Computed values

compound, space group, case, method, remark, result
Mn2Fe3Ni2, I4mm, -, PBEsol, doubtful, density of states within about 0.2 eV of the Fermi energy 1.132 states/eV per atom; near-E_F spin polarization -20.57 %; highest spin magnetic moment among all atomic sites 2.283 μ_B
Ta4IrCu3, Pmmm, -, LDA, -, density of states within about 0.2 eV of the Fermi energy 0.751 states/eV per atom
Hf6ZrTiN2, P4/mmm, -, r2SCAN, -, density of states within about 0.2 eV of the Fermi energy 0.832 states/eV per atom
beta-USi2, P6/mmm, "+3% biaxial strain in the (10-10) plane, other dimensions held", MS-B86bl, -, "density of states within about 0.2 eV of the Fermi energy 1.655 states/eV per atom; Fermi velocity averaged over the Fermi surface 1.774 10⁵ m/s; near-E_F spin polarization 53.01 %; highest spin magnetic moment among all atomic sites 1.771 μ_B; strain energy E_s 24.37 meV per atom; average in-plane normal stress (+ tensile, − compressive) 6.981 GPa"
In2GaPBi2, I-4m2, -, SCAN, -, density of states within about 0.2 eV of the Fermi energy 0.077 states/eV per atom
TiGa3, Pm-3m, -, PBEsol, -, density of states within about 0.2 eV of the Fermi energy 0.567 states/eV per atom; Fermi velocity averaged over the Fermi surface 5.432 10⁵ m/s
Mo4AlGeC2, P-6m2, "+2.4% biaxial strain in the (10-10) plane, other dimensions held", optB88-vdW, -, density of states within about 0.2 eV of the Fermi energy 0.619 states/eV per atom
LaRu2Si, Cmcm, at 4 GPa, r2SCAN, -, density of states within about 0.2 eV of the Fermi energy 0.552 states/eV per atom